Computed values

With DFT-PBEsol, we obtain for orthorhombic Br3CsPb (-2.4% [010] uniaxial strain, lateral dimensions fixed) a theoretical direct gap E_g,dir of 2.881 eV.
Calculations on AsB2In2P5 in I-4m2, tetragonal with DFT-PBEsol yield a ρ_calc of 4.482 g/cm³, a mean distance to the closest neighbouring atom of 2.247 Å, an a of 3.356 Å, a c-axis length of 31.65 Å and a B-site bond length averaged over the 4 nearest neighbours of 2.000 Å.
With r2SCAN+D4, we obtain for AgF5Mg2 in Cmcm, orthorhombic (-2% equibiaxial strain in (001)) an average volume per atom of 12 Å³ per atom.
Calculations on Ge4HfNi4Zr2 in Immm, orthorhombic (-1% [100] uniaxial strain) with DFT-r2SCAN yield a d_max from Hf to its first coordination shell of 2.754 Å and a strain averaged over the two transverse directions of 0.291 %.
With DFT-HSE06, we obtain for MgZrF6 in P4/mmm (+1.6% biaxial strain in the (001) plane) an average volume per atom of 17 Å³ per atom.
Calculations on Fe7Co5PtNi in P4mm (at 20 GPa) with DFT-r2SCAN yield an average volume per atom of 11 Å³ per atom.
Calculations on Al5Ru3Ti in Imm2, orthorhombic with DFT-PBEsol yield an average volume per atom of 17 Å³ per atom.
Calculations on AgAuMg3RhY3 in P-6, hexagonal with LAK (remark: doubtful: it includes the strain energy of another functional's geometry) yield an E_f of -0.5 eV atom⁻¹.